At the DFT (LDA) level, the (100) surface of HgP2 (Pna21) (9.8 Å film) (remark: doubtful: it includes the strain energy of another functional's geometry) shows a surface energy of 0.60 J/m².

According to PET-MAD-S 1.6 (machine-learned potential), the (100) surface plane of monoclinic TlAsSe3 (No. 4) (19.1 Å film) has a surface energy of 0.29 J/m².

At the r²SCAN-L level, the (110) surface plane of monoclinic Ca2PtAs2 (No. 12) (7.9 Å film) (remark: doubtful: it includes the strain energy of another functional's geometry) shows a surface energy of 0.91 J/m².

According to DFT-PBEsol, the (110) surface plane of cubic Y2PdGa (No. 225) (7.4 Å film) has a surface energy of 1.13 J/m².

According to DFT-HSE06, the (10-10) surface plane of trigonal MgRh3In2 (No. 164) (11.6 Å film) (remark: doubtful: it includes the strain energy of another functional's geometry) has a surface energy of 1.92 J/m².

According to DFT-PBEsol, the (11-20) surface plane of trigonal YTlGeBr6 (No. 149) (10.8 Å film) has a surface energy of 0.19 J/m².

According to DFT (LDA), the (100) surface of ZrIn3 (I4/mmm) (4.2 Å film) (remark: doubtful: it includes the strain energy of another functional's geometry) has a surface energy of 1.31 J/m².

At the DFT-r2SCAN level, the (100) surface plane of tetragonal Ta5Ga3 (No. 140) (10.2 Å film) shows a surface energy of 2.77 J/m².

According to DFT-HSE06, the (10-10) surface plane of hexagonal HfAgZn (No. 189) (6.7 Å film) (remark: doubtful: it includes the strain energy of another functional's geometry) has a surface energy of 1.62 J/m².

At the r²SCAN+rVV10 level, the (100) surface plane of monoclinic PbO2 (lead(IV) oxide) (No. 12) (7.8 Å film) shows a surface energy of 0.96 J/m².

According to r²SCAN+SOC, the (110) surface of Ti3Pt5 (P4/mmm) (11.7 Å film) (remark: doubtful: it includes the strain energy of another functional's geometry) has a surface energy of 1.62 J/m².

At the HISS level, the (10-10) surface plane of hexagonal Sc3RhAl3Sn2 (No. 189) (6.0 Å film) (remark: doubtful: it includes the strain energy of another functional's geometry) shows a surface energy of 1.22 J/m².